Computed values

At the rev-vdW-DF2//r²SCAN+rVV10 level, the reaction O-H* + MoCl5 → O-MoCl4* + HCl at a full inhibitor layer of butylphosphonic acid (bound by BuPO3H2 + OH* → PC4H10O3* + H2O; 3.4 per nm²) on amorphous SiO₂ film surface with an areal OH density of 4.1/nm² (supercell area of 1.45 nm²) (remark: not checked against measurements; a higher saddle may lie on the way; from a constrained structure, not a true saddle; one patch of a glass that a learned potential made; the slab has a lower form) shows a transition-state energy (relative to the separated reactants) of 2.43 eV, an activation barrier (from the adsorbed state) of 3.07 eV and a shift of the transition-state energy by the inhibitor (inhibited less uninhibited surface, each at its best site) of 2.74 eV.
According to optB88-vdW//r²SCAN+rVV10, the reaction N-H* + MoCp2H2 → N-MoH(C5H5)2* + H2 (MoCp2H2 = bis(cyclopentadienyl)dihydridomolybdenum) at a full inhibitor layer of acetylacetone (enol) (bound by Hacac + NH2* → C5H7O2* + NH3; 3.4 per nm²) on a-Si₃N₄ slab terminated by NH₂ (4.3 nm⁻²) and NH (4.3 nm⁻²) (supercell area of 1.16 nm²) (remark: not checked against measurements; from a constrained structure, not a true saddle; its edge-sharing tetrahedra may be unusually reactive; its electronic state is in doubt; one patch of a glass that a learned potential made; the slab has a lower form) has a transition-state energy (relative to the separated reactants) of 5.69 eV, an activation barrier (from the adsorbed state) of 6.51 eV and a shift of the transition-state energy by the inhibitor (inhibited less uninhibited surface, each at its best site) of 4.11 eV.
At the rev-vdW-DF2//r²SCAN+rVV10 level, the reaction [C5H6O2]H* + MoO2Cl2 → [C5H6O2]MoOCl2(OH)* at a full inhibitor layer of acetylacetone (enol) (bound by Hacac → C5H7O2* + ½ H2; 2.5 per nm²) on clean (0001) surface of ruthenium (supercell area of 1.57 nm²) (remark: not checked against measurements) shows a transition-state energy (relative to the separated reactants) of -0.75 eV and a reaction energy (from the separated reactants to the adsorbed products) of -1.93 eV.
At the r²SCAN+rVV10 level, the reaction Ru(EtCp)2 → C14H17Ru* + H* (by C-H scission, on the surface's metal atoms; Ru(EtCp)2 = bis(ethylcyclopentadienyl)ruthenium) at a full inhibitor layer of methanethiol (bound by MeSH → CH3S* + ½ H2; 6.2 per nm²), less one molecule per cell, on bare TiN(100) (1.78 nm² cell) (remark: not checked against measurements; a higher saddle may lie on the way) shows a transition-state energy (relative to the separated reactants) of 2.00 eV, an activation barrier (from the adsorbed state) of 2.68 eV and a shift of the transition-state energy by the inhibitor (inhibited less uninhibited surface, each at its best site) of 1.67 eV.
At the HSE06-D3(BJ)//r²SCAN+rVV10 level, the reaction O-H* + MoO2Cl2 → O-MoO2Cl* + HCl at a full inhibitor layer of trichloro(propyl)silane (bound by Si(nPr)Cl3 + H* → SiC3H7Cl2* + HCl; 2.7 per nm²), less one molecule per cell, on amorphous Al₂O₃ film surface with an areal OH density of 7.2/nm² (supercell area of 1.11 nm²) (remark: not checked against measurements; a higher saddle may lie on the way; one patch of a glass that a learned potential made; the slab has a lower form) shows a transition-state energy (relative to the separated reactants) of -0.48 eV and an activation barrier (from the adsorbed state) of 0.80 eV.
At the r²SCAN+rVV10 level, the reaction Si(nPr)(OMe)3 → C6H15O3Si* + H* (by C-H scission; Si(nPr)(OMe)3 = trimethoxy(propyl)silane) on bare W(110) (1.13 nm² cell) (remark: this method missed its lab check on barriers) shows a transition-state energy (relative to the separated reactants) of -1.93 eV.
According to r²SCAN+rVV10, the reaction [C4H7O]* + Mo(NtBu)2(NMe2)2 → NMe2* + [C4H7O]Mo(NtBu)2(NMe2)* (Mo(NtBu)2(NMe2)2 = bis(tert-butylimido)bis(dimethylamido)molybdenum) at a full inhibitor layer of butanal (bound by butanal → C4H7O* + ½ H2; 5.9 per nm²), less one molecule per cell, on clean (110) surface of molybdenum (supercell area of 1.54 nm²) (remark: not checked against measurements; from a constrained structure, not a true saddle) has a transition-state energy (relative to the separated reactants) of 5.03 eV and an activation barrier (from the adsorbed state) of 5.77 eV.
At the optB88-vdW//r²SCAN+rVV10 level, the reaction O-H* + HfCpCl3 → O-Hf(C5H5)Cl2* + HCl (HfCpCl3 = trichloro(cyclopentadienyl)hafnium) at a full inhibitor layer of (dimethylamino)trimethylsilane (bound by SiMe3(NMe2) + H* → SiC3H9* + C2H7N; 2.5 per nm²) on amorphous HfO2 with 6.7 OH per nm² (1.19 nm² cell) (remark: not checked against measurements; from a constrained structure, not a true saddle; one patch of a glass that a learned potential made) shows a transition-state energy (relative to the separated reactants) of 0.57 eV, an activation barrier (from the adsorbed state) of 1.50 eV and a shift of the transition-state energy by the inhibitor (inhibited less uninhibited surface, each at its best site) of 1.76 eV.